According to DFT-r2SCAN, the (10-11) surface of Ni2PdSi4 in R-3m (no spin) has a surface energy of 1.5 J/m². At the DFT-r2SCAN level, the (111) surface of Fe5Ir in Cmmm shows a surface energy of 2.6 J/m². At the DFT-r2SCAN level, Dy3Sc2S7(20-3) surface in C2/m shows a surface energy of 0.8 J/m². At the DFT-r2SCAN level, the (011) surface of Hf2ZrGaN in Cmcm shows a surface energy of 2.1 J/m². According to r2SCAN+rVV10, Mg2In2S5(0001) surface in P3m1 has a surface energy of 0.3 J/m². At the DFT-r2SCAN level, ScZn8In7P8S8(111) surface in P1 shows a surface energy of 0.7 J/m². According to DFT-r2SCAN, Lu7Bi8HfO32(110) surface in I4 has a surface energy of 1.2 J/m². At the DFT-r2SCAN level, the (011) surface of Mg7SiN6 in Ibam shows a surface energy of 1.6 J/m².